Simulation summary

Q: What does r2SCAN meta-GGA give for O_i in a-Ga2O3 (charge 0, as a peroxide ion, with O bonded to Ga at 1.86 Å, Ga at 2.16 Å, and O bonded to Ga at 1.90 Å, Ga at 2.16 Å) (remark: a learned potential made the glass)?
A: The O-O bond length is 1.464 Å, the highest harmonic wavenumber of the defect's atoms, with the host held is 935 cm-1 and the mean Bader charge of that O is -0.71 e.

Task: estimate the optB88-vdW//rev-vdW-DF2 result for the reaction Mo(CH2CHCH2)Cp(CO)* → MoCp(CO)* + CH2CHCH2* on Mo(111) (remark: the same calculation in rev-vdW-DF2 missed its lab check; further bonds break past the saddle).
Answer: activation barrier from the adsorbed reactant 0.39 eV

Q: What does RPBE//r2SCAN+rVV10 give for the reaction O(surface) + 2 HF(g) → 2 F(surface) + H2O(g) on m-ZrO2(-111), clean before modification, with 10.5 O nm⁻² converted to 2 F each (1.33 nm² slab cell) (remark: not checked against measurements; a rebuilt layer, which a real surface needn't reach)?
A: The mean reaction energy (from zero up to this coverage) is -1.17 eV and the mean reaction energy (from 6.8 per nm² up to this coverage) is -0.91 eV.

Task: estimate the LAK on r2SCAN geometries result for an O atom (bonded to 4 In; 3.48 Å from the defect) at interstitial H (charge +1; as a hydroxyl; nearest metals In at 2.7 Å, In at 2.8 Å, In at 2.8 Å, Ga at 3.0 Å and In at 3.2 Å) in amorphous indium-gallium oxide (3:1 In:Ga) (remark: such values missed their lab check; a learned potential made the glass; includes a lasting rearrangement of the glass).
Answer: quadrupole coupling C_Q of ¹⁷O 2.48 MHz

Task: estimate the HISS + transition-state theory with a kT/h prefactor result for an O₂Si-back-bonded Si dangling bond near the SiO2/Si(001) interface of model 2 (0.9 Å into the amorphous SiO2 from interface 1, total charge 0, reaction: Si-H + H′2 → Si-H′ + HH′) (remark: one path at one site in one model; the same calculation in HSE06 missed its lab check).
Answer: log10 of the zero-point-corrected forward rate per second (at 125 °C) -18.3, log10 of the zero-point-corrected forward rate per second (at 400 °C) -5.3, log10 of the zero-point-corrected reverse rate per second (at 125 °C) -19.8 and log10 of the zero-point-corrected reverse rate per second (at 400 °C) -6.2

Q: What does rev-vdW-DF2 give for the band of the antisymmetric deformation of CH3 bonded to three Ru (the higher in wavenumber of 2 such; one mode per cell) at the reacting site before the step Me* + H* → CH4 (earlier: CH4 dissociates at a bond to H) on bare Ru(0001) (1.0 nm² cell) (remark: such values missed their lab check in r2SCAN+rVV10)?
A: The harmonic wavenumber is 1306 cm-1.

Q: What does PBE0-D3(BJ)/SMD//B3LYP-D4 give for the aqueous oxidation of the Si-Ge bond of Si(GeH3)(OH)2-GeH3 (a cluster model of SiGe) by H2O2 with NH3 (3 further explicit waters, etchant at 1 mol/L, its parts already together, multistep oxidation) (remark: this method missed its lab check; ωB97M-V's barriers for Ge and SiGe are far above those from measured etch rates)?
A: The Gibbs energy barrier at 25 °C (largest rise from the reactants or any minimum reached first) is 40.6 kJ/mol and the log10 of the Eyring rate per bond in s⁻¹ (25 °C, 1 mol/L of preassociated etchant) is 5.7.

Q: What does LAK give for TiNiSi-type ScRuSi (remark: not checked against measurements)?
A: The ballistic conductance per area (across the (111) plane) is 0.601 ×10¹⁵ S/m² and the ballistic conductance per area (mean over all planes) is 0.549 ×10¹⁵ S/m².